First-principles data

formula; case; method; remark; O 1s core-level shift relative to the same atom in the defect-free structure [eV]; initial-state part of the defect-induced O 1s BE shift (same atom, with vs. without the defect) [eV]; screening part of the defect-induced O 1s core-level shift (same atom, with vs. without the defect) [eV]
amorphous HfO2 film on amorphous In2O3; "O atom (bonded to 3 In at 2.04 to 2.11 Å; 2.9 Å from the defect's centre; 3.2 Å into the amorphous In2O3 from the interface) at an In vacancy with added 3 H (charge 0; 3.4 Å into the amorphous In2O3 from the interface) in a stack"; PBEsol ΔSCF on HSE06 geometries; "atoms' shifts narrowly missed their lab check; one small model of the interface; includes a wider rearrangement of the stack"; -0.16; -0.22; 0.06